First-principles data

CuC4P3 (#46) by HSE06+D3(BJ) (remark: doubtful: it includes the strain energy of another functional's geometry) => heat of formation 1.05 eV/atom